DFT results

Task: estimate the HSE06 hybrid DFT result for triclinic ordered Sr0.5Ca1.5Si0.5Ge0.5 (space group P1, no. 1) (remark: doubtful: it includes the strain energy of another functional's geometry).
Answer: relative energy E_rel (reference: Pm ordering) -0.220 meV per atom

Q: What does r2SCAN+D3(BJ) give for monoclinic C4H3BrN2 (space group P2_1/c, no. 14) (remark: doubtful: it includes the strain energy of another functional's geometry)?
A: The formation energy per atom is 0.01 eV atom⁻¹.

Q: What does MS-PBEl give for NbPd (space group P4/nmm)?
A: The average DOS within approximately ±0.2 eV of the Fermi level is 0.721 states/eV per atom and the mean Fermi velocity ⟨vF⟩ is 3.910 10⁵ m/s.

Q: What does r2SCAN meta-GGA give for triclinic As2CuO6 (space group P-1, no. 2) (remark: doubtful)?
A: The CBM effective mass is 5.70 mₑ.

Task: estimate the PET-MAD-S 1.6 (machine-learned potential) result for orthorhombic AsCuZr3 (space group Cmcm, no. 63).
Answer: atomic volume 20.5 A^3/atom

Task: estimate the HSE06 hybrid DFT result for tetragonal Ga2NNiPt (space group P4/mmm, no. 123) (at 10 GPa).
Answer: K0 219 GPa

Task: estimate the HSE06+D3(BJ) result for VS3 (space group P-1).
Answer: maximum site-projected spin moment 1.243 μB

Q: What does AM05 give for tetragonal AgCl4Cu2 (space group P-42m, no. 111) (at 1 GPa) (remark: doubtful: the average over energy may be far from the value at the Fermi level itself, and can even change the other way)?
A: The average DOS within approximately ±0.2 eV of the Fermi level is 1.055 states/eV per atom.